Computed values

[ωB97M-V//ωB97X-D3(BJ)] gaseous IrCl(CO)3, name: tricarbonylchloroiridium: E(cation//cation) − E(cation//neutral) = -0.28 eV, E(anion//anion) − E(anion//neutral) = -0.17 eV
[ωB97M-V//ωB97X-D3(BJ)] gaseous CClI, name: chloroiodomethylene: E(cation//cation) − E(cation//neutral) = -0.74 eV, E(anion//anion) − E(anion//neutral) = -0.32 eV
[ωB97M-V//ωB97X-D3(BJ)] gaseous SnBrI, name: bromoiodotin: E(cation//cation) − E(cation//neutral) = -0.28 eV, E(anion//anion) − E(anion//neutral) = -0.25 eV
[ωB97M-V//ωB97X-D3(BJ)] gaseous SiHClBrI, name: bromochloroiodosilane: E(cation//cation) − E(cation//neutral) = -0.40 eV
[ωB97M-V//ωB97X-D3(BJ)] gaseous Y(vinyl)Cl2, name: dichloro(vinyl)yttrium: change in cation energy upon geometry optimization from the neutral structure (cation rearranges) = -1.21 eV, E(anion//anion) − E(anion//neutral) = -0.26 eV
[ωB97M-V//ωB97X-D3(BJ)] gaseous InEt(hmds), name: (bis(trimethylsilyl)amido)(ethyl)indium: E(cation//cation) − E(cation//neutral) = -1.21 eV, E(anion//anion) − E(anion//neutral) = -0.60 eV
[ωB97M-V//ωB97X-D3(BJ)] gaseous Nb(OMe)2, name: dimethoxoniobium: E(cation//cation) − E(cation//neutral) = -0.09 eV, E(anion//anion) − E(anion//neutral) = -0.02 eV
[ωB97M-V//ωB97X-D3(BJ)] gaseous Mo(NtBu)2, name: bis(tert-butylimido)molybdenum (remark: a ground state's spin is unsure): E(cation//cation) − E(cation//neutral) = -0.19 eV, E(anion//anion) − E(anion//neutral) = -0.30 eV
[ωB97M-V//ωB97X-D3(BJ)] gaseous BF2(OH), name: difluoro(hydroxy)borane: E(cation//cation) − E(cation//neutral) = -0.89 eV
[ωB97M-V//ωB97X-D3(BJ)] gaseous GaMe3(PH3), name: trimethyl(phosphine)gallium: E(cation//cation) − E(cation//neutral) = -1.03 eV
[ωB97M-V//ωB97X-D3(BJ)] gaseous TiOI, name: iodooxotitanium: E(cation//cation) − E(cation//neutral) = -0.55 eV
[ωB97M-V//ωB97X-D3(BJ)] gaseous AlMe2(O2CH), name: (formato)dimethylaluminium: E(cation//cation) − E(cation//neutral) = -0.78 eV
[ωB97M-V//ωB97X-D3(BJ)] gaseous Mo(cod)(CO)2, name: dicarbonyl(1,5-cyclooctadiene)molybdenum: E(cation//cation) − E(cation//neutral) = -0.29 eV, E(anion//anion) − E(anion//neutral) = -0.17 eV
[ωB97M-V//ωB97X-D3(BJ)] gaseous N(OH), name: hydroxonitrogen: E(cation//cation) − E(cation//neutral) = -0.68 eV
[ωB97M-V//ωB97X-D3(BJ)] gaseous GeCl(NH2)3, name: triaminochlorogermane: E(cation//cation) − E(cation//neutral) = -0.99 eV
[ωB97M-V//ωB97X-D3(BJ)] gaseous HCOCl, name: formyl chloride: E(cation//cation) − E(cation//neutral) = -0.19 eV
[ωB97M-V//ωB97X-D3(BJ)] gaseous InF3(SMe2), name: (dimethyl sulfide)trifluoroindium: energy of the optimised cation (weakly bound fragments) relative to the cation at the neutral geometry = -1.54 eV, E(anion//anion) − E(anion//neutral) = -1.31 eV
[ωB97M-V//ωB97X-D3(BJ)] gaseous WH2F3, name: trifluorodihydridotungsten: E(cation//cation) − E(cation//neutral) = -0.40 eV
[ωB97M-V//ωB97X-D3(BJ)] gaseous TiCpBr2, name: dibromo(cyclopentadienyl)titanium: E(cation//cation) − E(cation//neutral) = -0.13 eV, E(anion//anion) − E(anion//neutral) = -0.32 eV
[ωB97M-V//ωB97X-D3(BJ)] gaseous CMe4, name: neopentane: E(cation//cation) − E(cation//neutral) = -1.03 eV
[ωB97M-V//ωB97X-D3(BJ)] gaseous AlH2Cl, name: chlorodihydridoaluminium: E(cation//cation) − E(cation//neutral) = -0.31 eV, E(anion//anion) − E(anion//neutral) = -0.44 eV
[ωB97M-V//ωB97X-D3(BJ)] gaseous ZnEt(CF3), name: ethyl(trifluoromethyl)zinc: E(cation//cation) − E(cation//neutral) = -0.65 eV
[ωB97M-V//ωB97X-D3(BJ)] gaseous Si(SiCl3), name: (trichlorosilyl)silicon: change in cation energy upon geometry optimization from the neutral structure (cation rearranges) = -0.39 eV, E(anion//anion) − E(anion//neutral) = -1.06 eV
[ωB97M-V//ωB97X-D3(BJ)] gaseous GeMe2, name: dimethylgermanium (remark: a structure keeps a stray imaginary mode): E(cation//cation) − E(cation//neutral) = -0.43 eV, E(anion//anion) − E(anion//neutral) = -0.06 eV